Computed values

alpha-PbO2-type F2Mn was studied in r2SCAN+rVV10, where its maximum site-projected spin moment equals 4.378 μB. In the lab, F2Mn (rutile, P42/mnm) shows an ordered moment of 5 μB (for Mn). Within HSEsol, a rhombohedral BrEu2P(10-10) slab [No. 166] (d_slab = 4.9 Å) is found to have a maximum site-projected spin moment of 6.943 μB.